Computed values

Pt₁₀NbTa (space group C2/m, No. 12) | DFT-LDA (remark: doubtful: it includes the strain energy of another functional's geometry) | energy relative to the composition-weighted average of NbPt₅ and TaPt₅ in their Cmmm forms: -0.114 meV per atom